First-principles data

According to RPBE//rev-vdW-DF2, formation of cyclo[C(CH)CHCHCHCH]* and H* from cyclo[C(CH<sub>2</sub>)CHCHCHCH]* on the HfN(100) facet with Hf/N termination (remark: not checked against measurements) has a ΔE<sub>r</sub> (each adsorbed species calculated separately) of 0.79 eV.

According to r2SCAN+rVV10//rev-vdW-DF2, SiH<sub>3</sub>CH<sub>3</sub>(ads) → SiH<sub>2</sub>CH<sub>3</sub>(ads) + H(ads) on Mo<sub>3</sub>Si(110) (Si termination, I precoverage 5.9 nm⁻²) (1.35 nm² cell) (remark: not checked against measurements) has a ΔE<sub>r</sub> (each adsorbed species calculated separately) of 0.16 eV.

At the RPBE//rev-vdW-DF2 level, the reaction CH3OH* → CH2OH* + H* on Ru(0001) precovered with 1.9 (Cp) per nm² (1.59 nm² cell) (remark: not checked against measurements) shows a ΔE<sub>r</sub> (each adsorbed species calculated separately) of 0.04 eV.

According to optB88-vdW//rev-vdW-DF2, the elementary step *Ti(CH<sub>3</sub>)<sub>2</sub> → *Ti(CH<sub>2</sub>)(CH<sub>3</sub>) + *H on the Si/Ti-terminated (131) facet of TiSi<sub>2</sub> (C54 structure, a < b < c) (remark: this method puts whole depositions too far uphill) has a ΔE<sub>r</sub> (each adsorbed species calculated separately) of 0.57 eV.

According to RPBE//rev-vdW-DF2, the reaction CCHCHCHCC* + O* → CCCHCHCC* + OH* on the Ir(100) surface (remark: not checked against measurements) has a ΔE<sub>r</sub> (each adsorbed species calculated separately) of -0.34 eV.

At the r2SCAN+rVV10 level, the reaction Si-Si + HBr → Si-Br + H-Si of one molecule with one Si-Si bond in a-SiO_x with x = 1.75 (simulation cell: Si<sub>40</sub>O<sub>70</sub>) (mean over 3 typical bonds) (remark: this method missed its lab check on reaction energies; the glass is a bond-switching model; many such bonds gave no path) shows a net reaction energy E<sub>rxn</sub> (reference: molecule in vacuum and empty glass matrix, negative values favorable) of 1.13 eV.

According to rev-vdW-DF2//r2SCAN+rVV10, the etch step (*Si)3CH + Cl(g) → (*Si)3C• + HCl(g) (Cl• taking H) on 4H-SiC(000-1) surface terminated by one H on every topmost C atom (0.98 nm² cell) (remark: not checked against measurements; on the hexagonally stacked one of this polytype's two terraces; without the halogen atom's spin-orbit coupling) has a ΔE<sub>rxn</sub> (separated reactants → separated products) of -0.19 eV.

At the rev-vdW-DF2//r2SCAN+rVV10 level, the reaction AlMe3 → AlMe2* + Me* (dissociative adsorption) on bare rutile TiO2(110) (1.15 nm² cell) (remark: not checked against measurements; other bonds change too; sensitive to the slab's thickness) shows an energy of reaction, from isolated reactants to product of -1.42 eV.

According to RPBE//rev-vdW-DF2, the reaction Al(EtCp)* → Al* + (EtCp)* on Al-terminated Ni2Al3(10-11) (remark: this method puts whole depositions too far uphill) has a ΔE<sub>r</sub> (each adsorbed species calculated separately) of -0.24 eV.

According to rev-vdW-DF2, the decomposition of surface-bound H<sub>2</sub>O to surface-bound OH and H on Mo(110) with 3.6 coadsorbed PF<sub>3</sub> per nm² (1.12 nm² cell) (remark: not checked against measurements) has a ΔE<sub>r</sub> (each adsorbed species calculated separately) of -1.23 eV.

According to r2SCAN+rVV10//rev-vdW-DF2, the reaction Al(CH3)2(Cp)* → Al(CH3)2* + (Cp)* on Al-terminated D023-ZrAl3(110) (remark: this method puts whole depositions too far uphill) has a ΔE<sub>r</sub> (each adsorbed species calculated separately) of -0.16 eV.

At the HSE06-D3(BJ)//r2SCAN+rVV10 level, the reaction O-Zr(NMe2)3* + O → O-Zr(NMe2)2(NMeCH2)* + OH (hydrogen abstraction by a radical; following O-H* + Zr(NMe2)4 → O-Zr(NMe2)3* + HNMe2; the grafted Zr is bonded to two O of the surface) on hydroxylated m-ZrO<sub>2</sub>(-111) with 4.5 bridging OH per nm² (1.33 nm² cell) (remark: not checked against measurements) shows a ΔE<sub>rxn</sub> (separated reactants → separated products) of -0.67 eV.